Cu3Fe3Sc5CrO15 (P31m)
functional: r2SCAN+U+rVV10
total magnetic moment per atom: 0.00 Bohr magnetons per atom